Calculated properties

cyclo[C(CH₂CH₃)CH₂CH₂CH₂CH₂CH](ads) on Ru(101̄1) by rev-vdW-DF2 → shortest adsorbate-to-substrate H–Ru bond distance 1.87 angstrom, shortest adsorbate-to-substrate C–Ru bond distance 2.15 angstrom, longest intra-adsorbate C-C bond length 1.54 angstrom, largest C-H bond length inside the adsorbate 1.17 angstrom
hydrogen atom adsorbed on the clean (110) facet of RuAl, coverage of 1.00 nm⁻² by rev-vdW-DF2 → shortest H(adsorbate)-Ru(surface) bond length 1.81 angstrom